{"formula": "V4MoPt5", "sg": "P4/mmm, No. 123", "case": "(110) surface, 7.6 Å thick", "xc": "r2SCAN", "vacuum work function [eV]": 4.83}
{"formula": "L12 MnPt3", "xc": "HSE06", "N(E) within ~0.4 eV of EF [states/eV per atom]": 0.503, "degree of spin polarisation around EF [%]": 18.11, "maximum site-projected spin moment [Bohr magnetons]": 4.307, "experiment": "ordered moment = 3.64 μB (Cu3Au type, for Mn)"}
{"formula": "Pd4AgSn", "case": "(100) film, roughly 8 angstroms thick, using the ordered phase's crystallographic axes, outermost palladium atoms replaced by gold", "xc": "r2SCAN", "vacuum work function [eV]": 5.01}
{"formula": "Zr2N2AtI", "sg": "C2/c, No. 15", "xc": "PET-MAD-S 1.6+D3(BJ) (machine-learned potential)", "formation enthalpy [eV atom⁻¹]": -1.71}
{"formula": "Zr4CuSe4S4", "sg": "F-43m, No. 216", "case": "(001) surface, 15.6 Å thick", "xc": "LDA", "N(E) within ~0.2 eV of EF [states/eV per atom]": 0.255}
{"formula": "Zr2Pt2Ga", "sg": "C2/c, No. 15", "case": "(010) surface, 8.4 Å thick", "xc": "PBEsol", "vacuum work function [eV]": 3.82}
{"formula": "TlPbBr3", "sg": "Cmcm, No. 63", "case": "(110) surface, 12.4 Å thick", "xc": "HSE06", "calculated min. direct gap [eV]": 3.610}
{"formula": "Mg3HfIn4", "sg": "C2/m, No. 12", "xc": "MS0", "N(E) within ~0.4 eV of EF [states/eV per atom]": 0.455}
{"formula": "α-SnS", "sg": "Pnma", "case": "Br substituting for S, 1 in 16", "xc": "r²SCAN+SOC", "remark": "doubtful: it includes the strain energy of another functional's geometry", "substitution energy E_sub [eV]": 0.65}
{"formula": "LaPtNiAl", "sg": "R3m", "case": "neutral Ni-on-Al antisite, 32-atom cell, from the pure elements", "xc": "HSE06", "remark": "doubtful: it includes the strain energy of another functional's geometry", "formation enthalpy [eV]": 1.39}
{"formula": "CaAu8Al4", "sg": "C2/m, No. 12", "case": "Si_{Al} defect, 1 of 8 replaced", "xc": "PBEsol", "N(E) within ~0.4 eV of EF [states/eV per atom]": 0.307}
{"formula": "wurtz-stannite AgCd2GaSe4", "case": "neutral v_{Se} defect (site 2 of 3), supercell size: 32 atoms", "xc": "r2SCAN", "average nearest-neighbor outward relaxation at the defect site [Å]": -0.576, "displacement d_max of the most displaced host atom [Å]": 1.413}
{"formula": "TiZnGa", "sg": "P-6m2, No. 187", "xc": "PBEsol", "lowest optical phonon frequency at Γ (imaginary shown as negative) [cm⁻¹]": 82.52}
{"formula": "TlCuSe", "sg": "P4/nmm, No. 129", "case": "sheet, N = 2 layers", "xc": "HSE12s", "electron affinity χ [eV]": 2.55}
{"formula": "MgZn2S3", "sg": "I-4m2, No. 119", "case": "As_{S} defect (next to 4 Zn), 6.67% As-doped", "xc": "r2SCAN", "calculated largest gap near EF [eV]": 2.053, "calculated electronic gap between occupied and empty levels [eV]": 0.268}
{"formula": "copper(II) tantalate (CuTa2O6)", "sg": "P-1, No. 2", "case": "(001) surface, 17.8 Å thick", "xc": "PBEsol", "remark": "not the ground state", "ionization potential (IP) [eV]": 4.81}
{"formula": "MgSc3Pd12", "sg": "P4/mmm, No. 123", "case": "neutral Mg_{Pd} defect (site 1 of 5), supercell size: 32 atoms", "xc": "SOGGA", "N(E) within ~0.4 eV of EF [states/eV per atom]": 0.665}
{"formula": "Pd6CuIn5", "sg": "C2/m, No. 12", "case": "neutral v_{In} defect (site 2 of 3), supercell size: 24 atoms", "xc": "r²SCAN+D3(BJ)", "N(E) within ~0.4 eV of EF [states/eV per atom]": 0.364}
{"formula": "Ta3MoC2", "sg": "P3m1, No. 156", "case": "neutral v_{Ta} defect (site 1 of 3), supercell size: 24 atoms", "xc": "r2SCAN", "average nearest-neighbor outward relaxation at the defect site [Å]": 0.062, "displacement d_max of the most displaced host atom [Å]": 0.082}
{"formula": "BaSrZn2Sn2", "sg": "P-3m1", "case": "(11-20) surface, 4.6 Å film", "xc": "r²SCAN+SOC", "ionization potential (IP) [eV]": 3.23}
{"formula": "Ir2PdSn4", "sg": "R-3m, No. 166", "xc": "r²SCAN+D3(BJ)-ATM", "N(E) within ~0.2 eV of EF [states/eV per atom]": 0.400}
{"formula": "Ga6Al2N5P3", "sg": "Pm", "case": "C substituting for P (site 1 of 3), 1 in 6", "xc": "WC", "remark": "doubtful", "M_tot per cell [Bohr magnetons]": 0.105, "maximum site-projected spin moment [Bohr magnetons]": 0.048}
{"formula": "Sr2CaAu", "sg": "Pnma", "case": "(010) surface, 20.6 Å film", "xc": "optB86b-vdW", "remark": "doubtful: it includes the strain energy of another functional's geometry", "surface energy γ [J/m²]": 0.53}
{"formula": "Hf3RhPd2Al3", "sg": "P-62m", "case": "(10-10) surface, 12.4 Å film", "xc": "r2SCAN", "N(E) within ~0.2 eV of EF [states/eV per atom]": 0.610}
{"formula": "tetragonal barium titanate", "sg": "P4mm, No. 99", "case": "Mg_{Ti} defect, 25% Mg-doped", "xc": "HSE06", "remark": "doubtful", "M_tot per cell [Bohr magnetons]": 0.250, "maximum site-projected spin moment [Bohr magnetons]": 0.093}
{"formula": "PbNbO3", "sg": "Pm-3m, No. 221", "xc": "r2SCAN", "N(E) within ~0.4 eV of EF [states/eV per atom]": 0.402}
{"formula": "NiAgCu5", "sg": "I4mm, No. 107", "case": "(100) surface, 5.3 Å thick", "xc": "r2SCAN", "remark": "doubtful: it includes the strain energy of another functional's geometry", "surface energy γ [J/m²]": 1.66}
{"formula": "Ga6Al2N5As3", "sg": "P1, No. 1", "case": "neutral v_{Al} defect (next to 2 N), supercell size: 32 atoms", "xc": "PBEsol", "remark": "doubtful: it relaxed to a cell whose proportions differ from the given one's by over 8%", "N(E) within ~0.4 eV of EF [states/eV per atom]": 0.174}
{"formula": "Pd12AuSn3", "sg": "P4/mmm, No. 123", "case": "neutral v_{Pd} defect (site 3 of 5), 32-atom cell, chemical potentials of the pure elements", "xc": "PBEsol", "formation enthalpy [eV]": 1.14}
{"formula": "Sr3PdCu", "sg": "P2_1/m, No. 11", "case": "(100) surface, 14.1 Å thick", "xc": "N12", "vacuum work function [eV]": 2.83}
{"formula": "strontium orthogermanate (Sr2GeO4)", "sg": "P2_1/c, No. 14", "case": "H_{O} defect (site 3 of 4), 1 of 16 replaced", "xc": "r²SCAN+D3(BJ)", "M_tot per cell [Bohr magnetons]": 1, "maximum site-projected spin moment [Bohr magnetons]": 0.146}
{"formula": "BaPt2Cu3", "sg": "P6/mmm, No. 191", "xc": "r2SCAN", "bulk modulus K [GPa]": 112}